DFT results

compound & space group & method & result \\
\hline
rhombohedral ordered Sc0.5In0.5N & R-3m & GW (G0W0 from PBE) & calculated Eg (direct) 3.391 eV \\
tetragonal WMo2 & I4/mmm & PBEsol & bulk resistivity × MFP, basal plane 6.792 10⁻¹⁶ Ω m²; ρλ along the c-axis 6.479 10⁻¹⁶ Ω m² \\